First-principles data

Task: estimate the HSE06 (partly with r²SCAN force constants) + T-matrix result for a Ni$_{i}$ center in 4H-silicon carbide (4H phase, charge q = 0) (remark: not checked against measurements; from a small supercell, whose images affect the defect strongly).
Answer: lowest resonant phonon-scattering frequency, sharp or broad, from the scattering phase shifts 4.9 THz